First-principles data

| Crystal | Case | Method | Remark | Energy relative to AbBcA BcAaB stacking [meV per unit cell] | Interlayer spacing between the facing atomic planes [Å] | Interlayer shear mode of rigid layers [cm-1] | Interlayer breathing mode of rigid layers [cm-1] |
|---|---|---|---|---|---|---|---|
| a bilayer of α-In2Se3-type In2Te3 (fourfold side up) on α-In2Se3-type In2Te3 (fourfold side down) in AbBcA CaBbC stacking | sites lettered from the bottom, anions in capitals | r2SCAN+rVV10 | not checked against measurements; a layer's own planes slip at some shifts, so it may keep its form only by symmetry | 16.27 | 3.319 | 10.1 | 18.3 |